Calculated properties

* Ta3V4 in I4/mmm: r²SCAN mean atomic volume 15.4 Å³/atom
* SbSeCl in P6_3mc: r²SCAN+D4 mean atomic volume 28.2 Å³/atom
* B2 IrAl, +0.75% [001] uniaxial strain: OFR2 mean atomic volume 13.4 Å³/atom
* Ti2NbWC3 in Cm, +2.4% (001) biaxial strain: PET-MAD-S 1.6 (machine-learned potential) mean atomic volume 12.0 Å³/atom
* Cs2NaMnClF5 in I4mm: PET-OMat-S+D3(BJ) (machine-learned potential) mean atomic volume 19.8 Å³/atom
* Ca2N2Cl in C2/c: r²SCAN mean atomic volume 17.0 Å³/atom
* MgPd5Al4 in P4/mmm: OFR2 mean atomic volume 14.4 Å³/atom
* LaPd3Ge in Imma: PET-OMat-S (machine-learned potential) mean atomic volume 20.5 Å³/atom